DFT results

P at the Σ3 (112)[1-10] CTB in BCC Mo, solute coverage 1.37 atoms/nm² / RPBE (remark: the same calculation in r2SCAN missed its lab check) / segregation energy at the most favorable segregation site, referenced to the lowest-energy bulk Mo site (negative means segregation is favorable) -0.43 eV